Computed values

| Crystal | Space group | Case | measured | Method | Remark | Result |
|---|---|---|---|---|---|---|
| (001) ordered Sn<sub>0.5</sub>Si<sub>0.5</sub>O<sub>2</sub> surface | P-42<sub>1</sub>m | 11.9 Å thick film | - | SCAN | - | theoretical bandgap energy 0.00 eV |
| shandite Rh3Sn2S2 | R-3m | Bi substituting for S, 1 in 8 | - | SCAN | doubtful | electronic density of states near the Fermi level (within about 0.4 eV) 0.420 states/eV per atom |
| (110) ordered Sn<sub>0.5</sub>Ge<sub>0.5</sub>O<sub>2</sub> surface | I4<sub>1</sub>md | 9.2 Å thick film | - | DFT-PBEsol | - | IP 8.06 eV |
| YInAlN<sub>3</sub> | Cm | - | - | DFT-PBE | - | K<sub>0</sub> 137 GPa |
| (001) InGaAlN<sub>3</sub> surface | P2<sub>1</sub> | 4.9 Å thick film | - | HSE06@PBE | - | IP 6.60 eV |
| TaMo | Pm-3m | - | - | DFT-PBE | - | electronic density of states near the Fermi level (within about 0.2 eV) 0.585 states/eV per atom; mean carrier speed at the Fermi energy 8.087 10⁵ m/s |
| Ag6InGa | P4/mmm | - | - | DFT-PBEsol | - | volume per atom 16.9 A^3/atom |
| Ti2C | Fd-3m | B substituting for C, 25% B | - | RPBE | - | electronic density of states near the Fermi level (within about 0.4 eV) 0.630 states/eV per atom |
| Ge<sub>3</sub>N<sub>4</sub> | I-43d | neutral interstitial copper atom, supercell of 28 atoms, under germanium-rich conditions | - | revPBE | doubtful: it includes the strain energy of another functional's geometry | defect formation enthalpy ΔH<sub>f</sub> 5.78 eV |
| NiCu<sub>2</sub> | Fm-3m | - | - | PET-OMat-S (machine-learned potential) | - | volume per atom 13.6 A^3/atom |
| WTi3C4 | R-3m | Hf substituting for Ti (site 2 of 2), 1 in 12 | - | DFT (r2SCAN) | - | substitution energy E<sub>sub</sub> 0.21 eV |
| NbMoS4 | C2/m | - | - | DFT (LDA) | doubtful | electronic density of states near the Fermi level (within about 0.4 eV) 0.450 states/eV per atom |
| In<sub>4</sub>AlGaP<sub>3</sub>As<sub>3</sub> | Cm | - | - | DFT (r2SCAN) | - | electron effective mass m* 0.07 m_0 |
| (010) Sc<sub>2</sub>AlN<sub>3</sub> surface | C2/c | 4.6 Å thick film | - | vdW-DF-cx | doubtful: it includes the strain energy of another functional's geometry | surface formation energy 3.32 J/m2 |
| (11-20) Pt<sub>3</sub>NiAl<sub>6</sub> surface | P3m1 | 4.2 Å thick film | - | DFT-PBEsol | - | average nearest-neighbor distance 2.492 Å; slab thickness d between the centres of the outermost atoms 2.139 Å; shortest interatomic contact 2.426 Å |
| B<sub>3</sub>InP<sub>2</sub>As<sub>2</sub> | P1 | - | - | DFT-PBEsol | doubtful: the average over energy may be far from the value at the Fermi level itself, and can even change the other way | electronic density of states near the Fermi level (within about 0.4 eV) 0.127 states/eV per atom |
| LaRu<sub>2</sub>Cd<sub>2</sub>B | P4/mmm | substitutional iridium impurity at the ruthenium site, 1 out of 8 | - | MACE-MPA-0 (machine-learned potential) | - | substitution energy E<sub>sub</sub> -1.20 eV |
| ordered AlAs<sub>0.5</sub>P<sub>0.5</sub> | P-4m2 | substitutional germanium impurity at the aluminum site, 1 out of 16 | - | DFT-PBE | - | a-axis lattice constant 3.979 Å; lattice parameter c 5.624 Å; ⟨d<sub>NN</sub>⟩ (dopant site, 4-fold coordination) 2.500 Å; volume change per atom 0.504 % |
| InGa<sub>2</sub>As<sub>3</sub> | Cmc2<sub>1</sub> | - | - | DFT (r2SCAN) | - | a-axis lattice constant 12.29 Å; cell length b 7.099 Å; lattice parameter c 6.740 Å; density 5.411 g/cm^3; average nearest-neighbor distance 2.484 Å; shortest interatomic contact 2.453 Å |
| ordered Ge<sub>1.5</sub>Si<sub>1.5</sub>N<sub>4</sub> | P-6 | neutral antisite silicon on the germanium sublattice, 28-atom simulation cell, with respect to the elemental phases | - | PBE+D3(BJ) | doubtful: it includes the strain energy of another functional's geometry | defect formation enthalpy ΔH<sub>f</sub> -2.32 eV |
| WCTe | Cmc2<sub>1</sub> | 2D sheet, 2-layer-thick film | - | DFT-PBEsol | - | WF 4.19 eV |
| SnPtS<sub>2</sub>Se<sub>2</sub> | P3m1 | neutral antisite tin on the selenium sublattice (next to 3 Pt), 24-atom simulation cell, with respect to the elemental phases | - | r2SCAN+D3(BJ) | - | defect formation enthalpy ΔH<sub>f</sub> 1.15 eV |
| Si<sub>13</sub>C<sub>3</sub> | Pm | neutral interstitial copper atom, 32-atom host supercell | - | GFN1-xTB (tight binding) | - | electronic density of states near the Fermi level (within about 0.4 eV) 0.158 states/eV per atom |
| TaTiZnSi | Fmmm | - | - | MACE-MPA-0 (machine-learned potential) | - | volume per atom 15.2 A^3/atom |
| ordered Zr<sub>0.5</sub>Ti<sub>0.5</sub>Si<sub>2</sub> | Amm2 | - | - | optB88-vdW | - | electronic density of states near the Fermi level (within about 0.4 eV) 0.277 states/eV per atom |
| FePd | R-3m | - | FePd (P4/mmm): ordered moment 2.9 μB (for Fe, neutron diffraction) | DFT (r2SCAN) | - | electronic density of states near the Fermi level (within about 0.4 eV) 0.789 states/eV per atom; near-E<sub>F</sub> spin polarization -67.01 %; maximum local spin moment 3.119 μB |
| (001) cubic NiAs<sub>2</sub> surface | - | 11.6 Å thick film | - | DFT-PBE | - | electronic density of states near the Fermi level (within about 0.2 eV) 0.286 states/eV per atom |
| Ca<sub>3</sub>AsCl<sub>3</sub> | Pm-3m | neutral antisite chlorine on the arsenic sublattice, 28-atom host supercell | - | DFT-PBEsol | - | theoretical maximum bandgap in the neighbourhood of the Fermi energy 1.981 eV; theoretical highest occupied to lowest unoccupied eigenvalue gap 0.000 eV |
| Al<sub>7</sub>P<sub>2</sub>As<sub>5</sub> | R3m | substitutional sulfur impurity at the arsenic site (site 4 of 5), 1 out of 15 | - | PBE+D3(BJ) | - | theoretical highest occupied to lowest unoccupied eigenvalue gap 0.000 eV |
| (10-10) LuY surface | R-3m | 5.0 Å thick film | - | DFT-PBE | - | WF 3.11 eV |
| ordered Na<sub>0.75</sub>Li<sub>0.25</sub>CuO | Imm2 | - | - | DFT-PBEsol | - | volume per atom 14.1 A^3/atom |
| (010) CoNiGeSi surface | Pmc2<sub>1</sub> | 5.8 Å thick film | - | vdW-DF2 | doubtful: it includes the strain energy of another functional's geometry | surface formation energy 1.57 J/m2 |